{"formula": "layered lithium cobalt dioxide", "case": "(11-20) surface, 7.1 Å thick layer", "xc": "DFT (PBE)", "mean nearest-neighbour (NN) spacing [Å]": 1.917, "film thickness (nucleus to nucleus) [Å]": 5.543, "smallest interatomic separation [Å]": 1.866}
{"formula": "cubic caesium lead triiodide", "xc": "HSE06@PBE", "computed bandgap [eV]": 1.8}
{"formula": "SnAsSe3", "case": "In substituting for Sn in a sheet, 1 in 6", "xc": "DFT (PBEsol)", "E_vac − E_F [eV]": 4.7}
{"formula": "Ge2Sb2Se2S3", "sg": "No. 8", "xc": "DFT (PBE)", "formation energy per atom [eV atom⁻¹]": -0.2}